First-principles data

| formula | space group | method | remark | formation energy [eV/atom] | measured |
|---|---|---|---|---|---|
| Sn₂Pb₃SeTe₄ | R3m, #160 | optB86b-vdW | doubtful: it includes the strain energy of another functional's geometry | -0.4 | - |
| Cd₃Ge₃S₂Se₂Te₂ | Cm, #8 | SG4 | - | -0.3 | - |
| SrCaW2O8 | I-4 | r2SCAN+rVV10 | - | -2.9 | - |
| ScTaN₂O | Ima2, #46 | DFT (r2SCAN) | - | -2.1 | - |
| intermetallic Nb₃W₅ | Pmm2, #25 | DFT (PBEsol) | - | 0.1 | - |
| intermetallic Hf₂PtPd | Cmmm, #65 | DFT (r2SCAN) | - | -0.9 | - |
| Mg₂Zn₂Se₃Te | R3m, #160 | WC | doubtful: it includes the strain energy of another functional's geometry | -0.9 | - |
| Ir₄As₄Te₃Se | R3, #146 | TPSS | doubtful: it includes the strain energy of another functional's geometry | -0.4 | - |
| MgSn2 | C2/m | DFT (PBEsol) | - | -0.1 | - |
| titanium tantalum aluminum carbide Ti₂TaAlC₂ | P3m1, #156 | hybrid DFT (HSE06) | doubtful: it includes the strain energy of another functional's geometry | -0.9 | - |
| magnesium tantalum nitride Mg₂TaN₃ | C2/m, #12 | PET-OMAD-S (machine-learned potential) | - | -1.3 | - |
| yttrium copper phosphide YCu₃P | P4mm, #99 | mBEEF | - | -0.5 | - |
| Cd₃PBrI₂ | Pm, #6 | AM05 | - | -0.5 | - |
| hafnium niobium nitride HfNb₂N | P4/nmm, #129 | TM | - | -0.9 | - |
| titanium iron hydride Ti₂FeH₂ | I4/mmm, #139 | DFT (r2SCAN) | - | -0.4 | - |
| NaLi3Be2Te3S | Cm | DFT (PBEsol) | - | -0.8 | - |
| magnesium beryllium cadmium sulfide Mg₂BeCdS₄ | R3m, #160 | AM05 | doubtful: it includes the strain energy of another functional's geometry | -1.0 | - |
| Ba2Fe2OS2F2 | I4/mmm | hybrid DFT (HSE06) | - | -2.4 | - |
| InGaGe₂O₇ | Imma, #74 | DFT (PBEsol) | - | -1.7 | - |
| Ag₂GaBSe₄ | I4̄, #82 | WC | doubtful: it includes the strain energy of another functional's geometry | -0.2 | - |
| titanium molybdenum germanide TiMoGe | Pmm2, #25 | hybrid DFT (HSE06) | doubtful: it includes the strain energy of another functional's geometry | -0.5 | - |
| NiAs-type CoS | P63/mmc | RPA@r2SCAN | - | -0.4 | formation enthalpy = -83 kJ/mol (298 K) |
| AgCuZnSiTeSe₃ | P1, #1 | DFT (r2SCAN) | - | -0.4 | - |
| CoPt3Si8 | Pm-3m | DFT (PBEsol) | - | -0.5 | - |
| strontium zinc germanide SrZn₂Ge₂ | P3̄m1, #164 | r2SCAN+D3(BJ) | doubtful: it includes the strain energy of another functional's geometry | -0.2 | - |
| Al₄InP₄Sb | I4̄, #82 | PET-MAD-S 1.6 (machine-learned potential) | - | -0.5 | - |
| zirconium palladium antimonide Zr₆PdSb | Pm3̄, #200 | DFT (LDA) | doubtful: it includes the strain energy of another functional's geometry | -0.4 | - |
| intermetallic PdCuSn₂ | Fm3̄m, #225 | vdW-DF2 | - | 0.0 | - |
| calcium sulfide Ca₆S₅ | C2/m, #12 | N12 | - | -1.8 | - |
| intermetallic CaHf₂Pt₃ | P4/mmm, #123 | DFT (r2SCAN) | - | -1.1 | - |
| Mg6Al2N | Fm-3m | DFT (PBEsol) | - | -0.2 | - |
| ScSb₃Ga₄O₁₂ | P2, #3 | MACE-MPA-0+D3(BJ) (machine-learned potential) | - | -2.0 | - |